{"compound": "wurtzite GaN", "space_group": "P63mc", "system": "interstitial Ru, charge +1, spin 1/2, about Cs symmetry, nucleus: Ru with 6 N at 2.21 to 2.50 Å and 6 Ga at 2.28 to 2.69 Å, part of the defect and with the most spin", "method": "DD-PBE0 on HSE06 geometries", "remark": "transition-metal guests' couplings missed their lab check; this charge is never the stable one; the orbital term is left out, and may be large", "¹⁰¹Ru isotropic hyperfine constant [MHz]": 36.9, "¹⁰¹Ru anisotropic hyperfine constant b (A∥ = a + 2b) [MHz]": -30.4}